First-principles data

Compound & Space group & Method & Volume [Å³/atom] \\
\hline
B2 CoAl & Pm-3m & DFT-r2SCAN & 11.2 \\